DFT results

formula; space group; system; functional; electron work function [eV]
Ir2ZnB2; I4/mmm; (101) surface, ending in B over Ir; r²SCAN; 5.29
Ruddlesden-Popper Sr2MoO4(101) surface; -; O termination above Sr; r²SCAN; 2.63
cubic Sr3InO(110) surface; No. 221; 0.5 Sr (out of 2 Sr) termination above SrInO; r2SCAN+rVV10; 2.92
WB4; P63/mmc; (10-10) surface, ending in WB4 over WB4; r²SCAN; 5.37
ScPtIn; P-62m; (10-10) surface, ending in ScPtIn over In; r²SCAN; 4.06
tetragonal AgCuHgSnTe4(001) surface; No. 82; a half-occupied layer of Te termination above HgSn; r2SCAN+rVV10; 4.70
L21 Co2TiGe(100) surface; -; a half-occupied layer of Co termination above TiGe; r²SCAN; 3.99
tetragonal Ta3Ge(100) surface; No. 82; Ta termination above Ta and TaGe; r²SCAN; 3.77
YNiBC; P4/nmm; (101) surface, ending in Y over Ni; r²SCAN; 2.72
ZnSnBi2; I-42d; (101) surface, ending in half a plane of Bi over Zn; r2SCAN+rVV10; 4.33
B19 WIr; Pmma; (001) surface, ending in Ir over W; r²SCAN; 5.11
monoclinic Cr5Se8(001) surface; No. 12; a half-occupied layer of Se termination above Cr; r²SCAN; 5.74
TiW3; Immm; (001) surface, ending in TiW over W; r²SCAN; 4.74
rhombohedral Y8P3Te4S(10-11) surface; No. 166; a half-occupied layer of Y termination above 2 Y and P2Te2; r2SCAN+rVV10; 3.36
Cu3Au-type VIr3(110) surface; -; a half-occupied layer of Ir termination above VIr; r²SCAN; 4.61
GdRu2Al10; Cmcm; (001) surface, ending in GdAl4 over Al; r²SCAN; 4.18
tetragonal La8Ir5Pd(100) surface; No. 82; 2 La termination above Ir; r²SCAN; 2.54
kesterite Cu2ZnGeTe4(001) surface; -; a half-occupied layer of Te termination above CuZn; r2SCAN+rVV10; 4.04
LaNiIn4; Cmcm; (010) surface, ending in half a plane of In over In; r²SCAN; 4.04
triclinic CuPt2F12(011) surface; No. 2; F termination above F and F; r2SCAN+rVV10; 8.91
La8GeSe3S4; R-3m; (01-12) surface, ending in La4GeSeS2 over La4Se2S2; r2SCAN+rVV10; 2.54
tetragonal DyOs2Si2(103) surface; No. 139; Os termination above Si; r²SCAN; 4.40
MgMnPd6; I4mm; (001) surface, ending in MgPd over 2 Pd; r²SCAN; 4.36
Mg4Rh3Cu; I4/mmm; (101) surface, ending in Mg over Rh, Mg and Rh; r²SCAN; 3.84